[hybrid DFT (HSE06)] tetragonal CuBO₂ (I4̄2d): calculated bandgap = 2.89 eV